First-principles data

- amorphous SiO2 with 4.1 OH per nm², tetrakis(dimethylamido)hafnium adsorbed on a full inhibitor layer of 2,2,6,6-tetramethyl-3,5-heptanedione (enol) (bound by Hthd + OH* → C11H19O2* + H2O; 1.4 per nm²), less one molecule per cell,, 1.45 nm² cell: optB88-vdW//r²SCAN+rVV10 (remark: not checked against measurements; one patch of a glass that a learned potential made; the slab has a lower form) E_ads of the molecule (negative = bound) -1.43 eV